First-principles data

Co3Pd in #12, FM state; PBEsol; average volume per atom 11.6 A^3/atom